DFT results

Within r2SCAN+rVV10, a free-standing (111) film of 5 cation layers cut from cubic (Fm-3m) HfO2 (at +1.5% biaxial strain, bare, held to its symmetry) (remark: this method missed its lab check; keeps its phase only while its symmetry is held) is found to have a change from the bulk in the spacing between cation layers 1 and 2 (counted from the surface, mean of both faces) of -1.6 % and a change from the bulk in the spacing between cation layers 2 and 3 (counted from the surface, mean of both faces) of 0.3 %.

a freestanding (001)-oriented antipolar Pbca ZrO₂ thin film with a thickness of 6 cation layers (indexed on a 10.1 × 5.3 × 5.1 Å cell, at +1.5% biaxial strain, bare) was studied in r2SCAN+rVV10 (remark: this method missed its lab check), where its change from the bulk in the spacing between cation layers 1 and 2 (counted from the surface, mean of both faces) equals 0.7 %, its change from the bulk in the spacing between cation layers 2 and 3 (counted from the surface, mean of both faces) equals 0.9 % and its change from the bulk in the spacing between cation layers 3 and 4 (counted from the surface, mean of both faces) equals 1.3 %.

an isolated slab with 8 metal-atom layers built from bulk ferroelectric Pca21 Hf₀.₅Zr₀.₅O₂ in the (011) orientation (polar axis c, Hf and Zr in alternate planes, with 3 H2O taken up on each face per 37 Å² cell) was studied in r2SCAN+rVV10 (remark: not checked against measurements), where its change from the bulk in the spacing between cation layers 1 and 2 (counted from the polarization's positive face) equals -8.0 %, its change from the bulk in the spacing between cation layers 2 and 3 (counted from the polarization's positive face) equals 3.2 %, its change from the bulk in the spacing between cation layers 3 and 4 (counted from the polarization's positive face) equals 0.5 %, its change from the bulk in the spacing between cation layers 4 and 5 (counted from the polarization's positive face) equals 1.5 %, its change from the bulk in the spacing between cation layers 5 and 6 (counted from the polarization's positive face) equals 0.1 % and its change from the bulk in the spacing between cation layers 6 and 7 (counted from the polarization's positive face) equals -1.1 %.

Within r2SCAN+rVV10, a free-standing (100)-cut membrane of rutile-structured TiO₂ (P42/mnm) comprising 8 cationic layers (bare) (remark: this method missed its lab check) is found to have a change from the bulk in the spacing between cation layers 1 and 2 (counted from the surface, mean of both faces) of -2.3 %, a change from the bulk in the spacing between cation layers 2 and 3 (counted from the surface, mean of both faces) of 1.9 %, a change from the bulk in the spacing between cation layers 3 and 4 (counted from the surface, mean of both faces) of -0.8 % and a change from the bulk in the spacing between cation layers 4 and 5 (counted from the surface, mean of both faces) of 1.0 %.